Calculated properties

Task: estimate the a dielectric-dependent hybrid with spin–orbit coupling result for the β-AlInxGa1−xO3 (x = 0.25)/β-Ga2O3 interface, coherently strained to (001)-oriented β-AlIn0.25Ga0.75O3.
Answer: conduction band step from β-AlIn0.25Ga0.75O3 to β-Ga2O3 -0.517 eV, calculated band gap E_g of β-AlIn0.25Ga0.75O3 5.753 eV and calculated band gap E_g of β-Ga2O3 5.100 eV

Task: estimate the a dielectric-dependent hybrid with spin–orbit coupling result for the β-(InxGa1−x)2O3 (x = 0.125)/β-(AlxGa1−x)2O3 (x = 0.375) interface, coherently strained to (−201)-oriented β-Ga2O3.
Answer: conduction band step from β-In0.25Ga1.75O3 to β-Al0.75Ga1.25O3 0.618 eV, calculated band gap E_g of β-In0.25Ga1.75O3 4.871 eV and calculated band gap E_g of β-Al0.75Ga1.25O3 5.731 eV

Q: What does HSE06 with spin–orbit coupling give for the InAs1−xPx (x = 0.875)/InAs1−xPx (x = 0.6875) interface, coherently strained to (001)-oriented InP?
A: The conduction band step from InAs0.125P0.875 to InAs0.3125P0.6875 is -0.089 eV, the valence band step from InAs0.3125P0.6875 to InAs0.125P0.875 is -0.125 eV, the calculated band gap E_g of InAs0.125P0.875 is 1.234 eV and the calculated band gap E_g of InAs0.3125P0.6875 is 1.020 eV.

Task: estimate the HSE06 with spin–orbit coupling result for the In0.25Al0.125Ga0.625As0.8125P0.1875/AlxGa1−xAs (x = 0.4375) interface, coherently strained to (110)-oriented Al0.4375Ga0.5625As.
Answer: conduction band step from In0.25Al0.125Ga0.625As0.8125P0.1875 to Al0.4375Ga0.5625As 0.335 eV, valence band step from Al0.4375Ga0.5625As to In0.25Al0.125Ga0.625As0.8125P0.1875 0.201 eV, calculated band gap E_g of In0.25Al0.125Ga0.625As0.8125P0.1875 1.372 eV and calculated band gap E_g of Al0.4375Ga0.5625As 1.908 eV

Q: What does HSE06 with spin–orbit coupling give for the AlAs1−xSbx (x = 0.125)/In0.1875Ga0.8125As0.625Sb0.375 interface, coherently strained to (001)-oriented InP?
A: The conduction band step from AlAs0.875Sb0.125 to In0.1875Ga0.8125As0.625Sb0.375 is -0.352 eV, the valence band step from In0.1875Ga0.8125As0.625Sb0.375 to AlAs0.875Sb0.125 is -0.633 eV, the calculated band gap E_g of AlAs0.875Sb0.125 is 1.537 eV and the calculated band gap E_g of In0.1875Ga0.8125As0.625Sb0.375 is 0.552 eV.

Q: What does a dielectric-dependent hybrid with spin–orbit coupling give for the BaSnO3/SrZrO3 interface, coherently strained to (001)-oriented BiInO3 (remark: this method failed a lab check: barrier for electrons)?
A: The conduction band step from BaSnO3 to SrZrO3 is 2.754 eV.

Q: What does a dielectric-dependent hybrid with spin–orbit coupling give for Ba0.5Sr0.5Zr0.5Sn0.5O3/Ba0.5Pb0.5Zr0.5Hf0.5O3 on Ba0.5Pb0.5Zr0.5Hf0.5O3(001) (remark: this method failed a lab check: barrier for electrons)?
A: The conduction band step from Ba0.5Sr0.5Zr0.5Sn0.5O3 to Ba0.5Pb0.5Zr0.5Hf0.5O3 is -1.148 eV.

Task: estimate the HSE06 with spin–orbit coupling result for the InxGa1−xAs (x = 0.6875)/In0.8125Al0.1875As0.75P0.25 interface, coherently strained to (001)-oriented InP.
Answer: conduction band step from In0.6875Ga0.3125As to In0.8125Al0.1875As0.75P0.25 0.312 eV, valence band step from In0.8125Al0.1875As0.75P0.25 to In0.6875Ga0.3125As 0.197 eV, calculated band gap E_g of In0.6875Ga0.3125As 0.477 eV and calculated band gap E_g of In0.8125Al0.1875As0.75P0.25 0.986 eV